First-principles data

Q: What does r2SCAN give for Ga4N3P (Amm2)?
A: The crystal density is 5.421 g/cc, the mean NN distance is 2.014 Å, the a-axis length is 3.359 Å, the unit-cell parameter b is 6.758 Å and the lattice parameter c is 9.497 Å.

Task: estimate the PBEsol result for MoFeIrPb (R3m).
Answer: crystal density 14.50 g/cc, mean NN distance 2.727 Å, a-axis length 4.463 Å, lattice parameter c 10.98 Å and avg. NN distance at the Pb site (8 neighbors) 2.737 Å

Task: estimate the PBEsol result for Ru6AgCu (C2/m).
Answer: crystal density 11.95 g/cc, mean NN distance 2.604 Å, a-axis length 8.651 Å, unit-cell parameter b 3.717 Å, lattice parameter c 7.455 Å and lattice angle β of the conventional cell 115.6 deg

Q: What does r2SCAN give for Ti2SnSiO8 (Imm2)?
A: The crystal density is 5.038 g/cc, the mean NN distance is 1.864 Å, the a-axis length is 6.410 Å, the unit-cell parameter b is 6.421 Å, the lattice parameter c is 5.934 Å and the avg. NN distance at the Ti site (6 neighbors) is 1.967 Å.

Q: What does r2SCAN give for Nb3Co3GeSi2 (P-6)?
A: The crystal density is 7.954 g/cc, the mean NN distance is 2.446 Å, the a-axis length is 6.195 Å, the lattice parameter c is 3.670 Å and the avg. NN distance at the Nb site (15 neighbors) is 2.876 Å.

Q: What does r2SCAN give for V3WGe8 (Immm)?
A: The crystal density is 8.686 g/cc, the mean NN distance is 2.641 Å, the a-axis length is 4.635 Å, the unit-cell parameter b is 8.171 Å, the lattice parameter c is 9.264 Å and the avg. NN distance at the W site (10 neighbors) is 2.704 Å.

Task: estimate the HSE06 result for BaYSe2Cl (P4/mmm).
Answer: crystal density 4.449 g/cc, mean NN distance 2.888 Å, a-axis length 5.513 Å, lattice parameter c 5.154 Å and avg. NN distance at the Cl site (2 neighbors) 2.577 Å

Q: What does r2SCAN give for ZrTaTi6 (Amm2)?
A: The crystal density is 6.425 g/cc, the mean NN distance is 2.839 Å, the a-axis length is 4.612 Å, the unit-cell parameter b is 6.262 Å, the lattice parameter c is 10.01 Å and the d_avg (Ti site to first-shell neighbours) is 3.047 Å.

Task: estimate the r2SCAN result for YInS2 (R-3m).
Answer: crystal density 4.318 g/cc, mean NN distance 2.865 Å, a-axis length 3.984 Å, lattice parameter c 22.48 Å and avg. NN distance at the Y site (6 neighbors) 2.751 Å

Task: estimate the r2SCAN result for Cs3AgGe4 (Pmmn).
Answer: crystal density 4.468 g/cc, mean NN distance 2.962 Å, a-axis length 7.222 Å, unit-cell parameter b 13.08 Å, lattice parameter c 6.271 Å and avg. NN distance at the Ag site (4 neighbors) 2.671 Å

Q: What does r2SCAN give for Pd6PbSb (P4/mmm)?
A: The crystal density is 12.09 g/cc, the mean NN distance is 2.841 Å, the a-axis length is 5.743 Å, the lattice parameter c is 4.029 Å and the avg. NN distance at the Pb site (12 neighbors) is 2.880 Å.

Q: What does r2SCAN give for Hf4Ir3Au (Pm)?
A: The crystal density is 16.84 g/cc, the mean NN distance is 2.719 Å, the a-axis length is 5.449 Å, the unit-cell parameter b is 4.391 Å, the lattice parameter c is 6.495 Å and the lattice angle β of the conventional cell is 109.3 deg.

Q: What does r2SCAN+rVV10 give for Mo4TiSTe9 (Cm)?
A: The crystal density is 6.997 g/cc, the mean NN distance is 2.647 Å, the a-axis length is 23.27 Å, the unit-cell parameter b is 3.521 Å, the lattice parameter c is 9.403 Å and the lattice angle β of the conventional cell is 96.60 deg.

Q: What does r2SCAN give for SrMg2Li6 (Immm)?
A: The crystal density is 1.263 g/cc, the mean NN distance is 2.811 Å, the a-axis length is 5.232 Å, the unit-cell parameter b is 6.603 Å, the lattice parameter c is 13.54 Å and the d_avg (Li site to first-shell neighbours) is 2.976 Å.

Q: What does r2SCAN give for Sn2Hg2S3Te (R3m)?
A: The crystal density is 5.505 g/cc, the mean NN distance is 2.662 Å, the a-axis length is 4.191 Å, the lattice parameter c is 51.30 Å and the d_avg (Sn site to first-shell neighbours) is 2.931 Å.

Task: estimate the r2SCAN result for La2CoPtGa4Al8 (I4/mmm).
Answer: crystal density 5.793 g/cc, mean NN distance 2.538 Å, a-axis length 5.996 Å, lattice parameter c 16.37 Å and avg. NN distance at the Co site (8 neighbors) 2.428 Å